Calculations on CuAu-ordered Ga2PAs (space group P-4m2) (under +1% of biaxial strain in the (001) plane) with PBEsol yield a lattice constant a of 3.962 Å and a c lattice constant of 5.495 Å.
Calculations on a Zr dopant on an Y site (ZrY) (next to 3 S, 1 Se and 2 Si) in S2 Se1 Si1 Y4 (space group #10) (1 in 16) with r2SCAN yield a lattice constant a of 6.901 Å, a lattice parameter b of 3.992 Å, a c lattice constant of 6.980 Å, a doped-site bond distance d$_{avg}$, averaged over the 6 nearest neighbours of 2.779 Å and a ΔV/V (per-atom volumes) of -1.134 %.
Calculations on Ga substituting for Zn (site 5 of 6) in MgZn6Te7 (space group R3m) (1 in 18) with r2SCAN yield a lattice constant a of 4.371 Å, a c lattice constant of 75.05 Å, a doped-site bond distance d$_{avg}$, averaged over the 4 nearest neighbours of 2.771 Å and a ΔV/V (per-atom volumes) of 1.010 %.
With HSE06, we obtain for a Bi dopant on a Ga site (BiGa) in wolframite-type GaTaO$_{4}$ (1 in 4) a lattice constant a of 4.706 Å, a lattice parameter b of 5.693 Å, a c lattice constant of 5.087 Å, a doped-site bond distance d$_{avg}$, averaged over the 6 nearest neighbours of 2.270 Å and a ΔV/V (per-atom volumes) of 7.186 %.
With HSE06, we obtain for a Te dopant on a S site (TeS) (site 1 of 3) in orthorhombic Cu$_{2}$ZnSiS$_{4}$ (1 in 16) a lattice constant a of 7.396 Å, a lattice parameter b of 6.558 Å, a c lattice constant of 6.201 Å, a doped-site bond distance d$_{avg}$, averaged over the 4 nearest neighbours of 2.532 Å and a ΔV/V (per-atom volumes) of 2.593 %.
With r2SCAN, we obtain for Hf1 Mg1 N4 Sc2 (space group #10) a lattice constant a of 5.463 Å, a lattice parameter b of 3.182 Å and a c lattice constant of 5.479 Å.
With r2SCAN, we obtain for Fe1 Hf3 Pt12 (space group #123) a lattice constant a of 3.983 Å and a c lattice constant of 15.88 Å.
With r2SCAN, we obtain for a Mo dopant on a Ti site (MoTi) in Pt1 Ti3 (space group #223) (1 in 24) a lattice constant a of 5.019 Å, a doped-site bond distance d$_{avg}$, averaged over the 14 nearest neighbours of 2.911 Å and a ΔV/V (per-atom volumes) of -0.196 %.